compound & case & theory & remark & net Bader charge of the indium atom in the ground state [e] \\
\hline
bixbyite (Ia-3) In$_2$O$_3$ with a hydroxylated (111) face carrying bridging OH at an areal density of 3.4 nm⁻² & surface In atom (bonded to 5 O; 1.5 Å below the adsorbate-free surface's top heavy atom) beside the adsorbed product of the step O-H* + Hf(NMe2)4 → O-Hf(NMe2)3* + HNMe2, coverage 0.56 per nm² & r²SCAN on r²SCAN+rVV10 geometries & the product may have lower forms & 1.88 \\